Crystal	Symmetry	Theory	Electron effective mass m* [mₑ]
GaAlO₃ (gallium aluminum oxide)	Pna2₁	HSE06 with spin-orbit coupling where it matters, over all directions	0.34
pyrochlore Y₂Ti₂O₇	-	HSE06 with spin-orbit coupling where it matters, over all directions	1.12
monoclinic InNbO₄	-	r2SCAN+rVV10, without spin-orbit coupling, over all directions	1.69
CaNb₂O₆ (calcium niobium oxide)	P2₁/c	HSE06 with spin-orbit coupling where it matters, over all directions	2.39
Ti₂ON₂	P1	HSE06 with spin-orbit coupling where it matters, over all directions	0.82
PbCN₂	Pnma	r2SCAN+rVV10, without spin-orbit coupling, over all directions	0.51
Sc4O4S3	Amm2	r2SCAN+rVV10	0.40
Ba₂InNbO₆ (barium indium niobium oxide)	Fm3̄m	HSE06 with spin-orbit coupling where it matters, over all directions	2.39
CaBiO₃ (calcium bismuth oxide)	P2₁/c	HSE06 with spin-orbit coupling where it matters, over all directions	0.58
BaTa2O6	Pbam	HSE06 with spin-orbit coupling where it matters, over all directions	1.59
TlCu₂TaS₄ (thallium copper tantalum sulfide)	Ama2	r2SCAN, without spin-orbit coupling, over all directions	1.29
T2-MgAl₂C₂	P3̄m1	HSE06 with spin-orbit coupling where it matters, over all directions	0.37